PdAu2Al6 (Immm), (100) surface, 4.2 Å film / r2SCAN meta-GGA / work function: 4.65 eV
Ni₇Zn₃ (C2/m), (010)-oriented surface, film thickness 3.6 Å / HISS (remark: doubtful) / work function: 3.97 eV